Simulation summary

* one scandium atom on an unsupported 1T-TiS2 monolayer with two sulfur vacancies, one on each side, at the closest possible distance, where it lands: r2SCAN+rVV10 Bader charge of Sc 1.52 e, Hirshfeld spin population of Sc, N↑ − N↓ 0.49 μ_B, M_tot 3 μ_B, shortest scandium–sulfur distance 2.43 angstrom, shortest scandium–titanium distance 2.98 angstrom
* N3Nb4 in #139, Sc diffusion via vacancies, on Nb's site, paired with a vacancy of Nb: r2SCAN meta-GGA net atomic charge of Sc from Bader analysis, lowest-energy state 1.68 e, m_Sc, lowest-energy state 0 μ_B, relaxation volume in the lowest-energy state -2.1 Å³, shortest Sc-N distance in the lowest-energy state 2.16 angstrom